6H-BaTcO$_{3}$(10$\bar{1}$1) slab (No. 194) by r2SCAN meta-GGA (remark: may be polar) -> surface energy 1.28 J/m²
LiIO$_{4}$·3H$_{2}$O (No. 186) by r2SCAN+rVV10 -> shear modulus 16 GPa, Young's modulus 41 GPa
cubic Laves phase HfCr$_{2}$, non-spin-polarized by r2SCAN meta-GGA -> bulk modulus 202 GPa
Co$_{5}$Al$_{4}$Si(110) slab (No. 123) by r2SCAN meta-GGA -> work function 4.97 eV
CuZnP$_{2}$O$_{7}$ (No. 5) by r2SCAN+U -> largest atomic moment 0.77 μB, magnetisation 0.00 T, lead of parallel spins over the best other order -4 meV per magnetic atom
LaSnBi (No. 63) by r2SCAN meta-GGA -> density 8.17 g/cm³, energy above competing phases 38 meV/atom, cohesive energy 3.99 eV/atom, states at Fermi level 0.34 per eV per atom
Nd$_{3}$Au$_{3}$Bi$_{4}$ (No. 220) by HSE06 hybrid DFT (remark: 4f levels left out) -> calculated band gap 0.72 eV
TaNbO$_{4}$ (No. 12) by G0W0 with the Bethe-Salpeter equation (from r2SCAN) -> energy of the lowest direct exciton by G0W0 and the Bethe-Salpeter equation 0.88 eV, calculated binding energy of the exciton that the optical gap counts 0.24 eV
AgCrSe$_{2}$ (No. 160) by r2SCAN meta-GGA -> density 6.23 g/cm³, energy above competing phases -10 meV/atom, cohesive energy 3.43 eV/atom
Fe2Ni (P-3m1), (01-11) surface by r2SCAN meta-GGA -> work function 4.85 eV
Ac2Ge2Te (Cmmm) by r2SCAN+rVV10 -> density 8.18 g/cm³, energy above competing phases 84 meV/atom, cohesive energy 4.78 eV/atom, states at Fermi level 0.29 per eV per atom
NiRh$_{3}$Zn$_{4}$(103) slab (No. 123), non-spin-polarized by r2SCAN meta-GGA -> surface energy 1.99 J/m²
VPd$_{15}$Sn$_{4}$ (No. 123) by r2SCAN meta-GGA -> magnetic moment 0.00 μB per atom
MgAl2Se2S2 (R-3m) by r2SCAN meta-GGA -> formation energy -1.20 eV per atom
Sb$_{3}$O$_{4}$F (No. 14) by diffusion Monte Carlo on cohesion (with LDA's fixed nodes, against r2SCAN) -> correction by diffusion Monte Carlo to the cohesive energy -0.06 eV per atom
NaLiZnTe$_{2}$ (No. 156) by r2SCAN+rVV10 -> magnetic moment 0.00 μB per atom